Simulation summary

formula; system; theory; remark; ΔrS(298 K, 1 bar) [J/(mol K)]; ΔZPE of reaction [kJ/mol]
the gas-phase reaction HF + cyclo[OSiH2OSiH2] → HOSiH2OSiH2F; "second reactant: a molecular model of a siloxane ring of two Si; surface modeled: silica"; ωB97X-D3(BJ); -; -94.2; 8.8
the gas-phase reaction Al(CH3)3 + Si(O)(OSiH3)3 → Al(CH2)(CH3)2 + Si(OH)(OSiH3)3; "second reactant: a molecular model of a non-bridging oxygen, which is an Si-O radical; surface modeled: silica"; ωB97X-D3(BJ); the pair has a much lower bound form, so the molecule may stay on the site instead; -0.9; -1.3
the gas-phase ligand exchange ZrF4 + Si2H6 → ZrHF3 + SiH3SiH2F; -; ωB97X-D3(BJ); -; 26.9; -1.5
gas-phase conversion of Nb(CH3)3Cl2 to Nb(SiH3)(CH3)2Cl2 via silylation by SiH4 with release of CH4; -; ωB97X-D3(BJ); -; -9.2; 11.6